| Formula | Symmetry | Case | Method | Remark | Result |
|---|---|---|---|---|---|
| amorphous ternary oxide containing indium and zinc in a mole ratio of 1 to 3 | - | In atom (bonded to 4 O; to 5 O without the defect; 2.14 Å from the defect) at an O vacancy (charge 0; the missing O was bonded to 1 In and 3 Zn; nearest metals Zn at 1.5 Å, Zn at 1.5 Å, In at 2.1 Å, Zn at 2.5 Å and Zn at 3.0 Å) | r²SCAN | such values missed their lab check, which had only other elements; a learned potential made the glass; it may ionize in a larger cell; the sign means little, as η is near 1 | quadrupole coupling C_Q of ¹¹⁵In -164 MHz; field-gradient asymmetry η 0.99 |
| a free-standing (010) film of 6 cation layers cut from polar orthorhombic (Pca21) HfO2 | - | polar axis c, at +1.5% biaxial strain, bare | r2SCAN+rVV10 | not checked against measurements; it may have no barrier to the lower form; only metastable | energy above the lowest structure found for this film 47 meV per cation |
| HZO | Pc | (Al_{Hf}–N_{O}) defect complex, polar orthorhombic phase, Hf and Zr in alternate (001) planes, charge +3, spin 1/2, on the O site with 2 Hf and 1 Zr at a mean 2.11 Å, about C1 symmetry, nucleus: O with 1 Al at 1.89 Å, 1 Hf at 2.15 Å and 2 Zr at 2.23 to 2.28 Å, 2.61 Å from the atom with the most spin | HSE | - | isotropic ¹⁷O hyperfine coupling a -0.82 MHz; axial ¹⁷O hyperfine coupling b (A∥ = a + 2b) -1.97 MHz; quadrupole coupling eQVzz/h of ¹⁷O -1.85 MHz; field-gradient asymmetry η 0.54; net spin on the atom (in its Voronoi cell) 0.010 electrons; net p spin on the atom (in its PAW sphere) 0.007 electrons |
| cubic indium oxide | - | (Hf_{In}–Mg_{In}) defect complex, charge +1, spin 1/2, on the In site with 6 O at a mean 2.18 Å and the In site with 6 O at a mean 2.19 Å, about C1 symmetry, nucleus: O with 1 Mg at 2.18 Å and 2 In at 2.19 to 2.29 Å, with the most spin | r2SCAN on HSE06 geometries | in a test radical the isotropic part was over 25% off the all-electron value | isotropic ¹⁷O hyperfine coupling a -80.0 MHz; axial ¹⁷O hyperfine coupling b (A∥ = a + 2b) -100 MHz |
| the reaction CH2CH* → CH2C* + H* on Ir(100) | - | - | optB88-vdW//rev-vdW-DF2 | the same calculation in rev-vdW-DF2 missed its lab check | activation barrier from the adsorbed reactant 0.80 eV |
| reaction Ti(N(CH3)2)2Cl2* → Ti(N(CH3)2)2Cl* + Cl* on Si-terminated C54-TiSi2(111) precovered with 5.1 I per nm² | - | surface cell area 1.36 nm² | harmonic transition-state theory on optB88-vdW//rev-vdW-DF2 | the same calculation in rev-vdW-DF2 missed its lab check on clean surfaces' barriers; the barrier may be too high, as the path starts above the reactants' lowest state; the layer rearranges into a higher form than its reference, and a lower one may exist; any barrier to entering the layer is left out; may be too fast, as any rise to the separated fragments isn't counted | log10 of the reaction probability per collision from the gas (300 °C, if the layer doesn't block it) -2.0 |
| CuBr(110) | - | reaction Cu(py)* + pyridine(g) → Cu(py)2* (py = pyridine) at a top Cu atom (originally bonded to 3 Br), 1.78 nm² surface cell | HSE06-D3(BJ)//r2SCAN+rVV10 | not checked against measurements; the whole slab distorted, so it may not be the real surface | reaction energy of the ligand's uptake -0.27 eV |
| a-Si3N4 with 4.3 NH2 sites/nm² and 4.3 NH sites/nm² | - | band of the Si-N stretch of NH2 bonded to Si (the lower in wavenumber of 2 such; 2 modes per cell) at the reacting site after the step N-H* + SiMe3(NMe2) → N-SiMe3* + HNMe2, cell area 1.2 nm² | r2SCAN+rVV10 | not checked against measurements; one small patch, and a learned potential made the glass; the product may have lower forms | infrared intensity (per cell, field normal to the surface) 5.3 km/mol |
| polar orthorhombic (Pca21) HfO2 with Ce on 12.5% of the cation sites | - | (111) film at +2% biaxial strain, one quasi-random Hf28Ce4O64 cell, uniform polarization reversal through the tetragonal structure | r²SCAN | not checked against measurements | switching barrier 43.4 meV per formula unit; energy of the reversed state relative to the start, with the dopants left in place -2.4 meV per formula unit; spontaneous polarization (half the charge switched along c) 41.0 μC/cm² |
| (101) surface of α-cristobalite SiO2 with NH2 at a coverage of 4.9 nm⁻² | - | O atom (in O2; bonded to O; accepting an H bond from N) of reacted O3 (split into H2NO (with NH2 from the slab, with no bond to the surface) and O2 (on Si)), surface coverage 0.61 nm⁻² | r2SCAN on r2SCAN+rVV10 geometries | one of several forms of this termination; the surface is metastable, as it has a lower form; other products may be lower; less sure, as electrons probably drifted into a level that the hole pulls down | Bader charge of O (with the core hole, counting its charge) -0.13 e; adsorbate's gain of Bader electrons with the core hole (which overstates the charge transfer) 0.51 |
| ruthenium aluminide | Pm-3m | Ir_{Ru} defect, element-rich limits at μi = μi(pure element) or where a vacancy formation energy reaches zero, other compounds neglected | r²SCAN | not checked against measurements | solution energy (Ru-rich, Ir from bulk Ir) -0.94 eV; solution energy (Al-rich, Ir from bulk Ir) -2.37 eV |
| single Os atom adsorbed on Au(111) | - | - | r2SCAN+rVV10 | - | energy change on exchange with a surface atom -1.444 eV |